Cl$_{2}$GaI [C2/m, monoclinic] (at 6 GPa) was studied in r²SCAN+D3(BJ), where its volume equals 25.6 Å³ per atom.
AuGa$_{5}$Te$_{8}$ [P-42m, tetragonal] was studied in PBEsol, where its volume equals 29.9 Å³ per atom.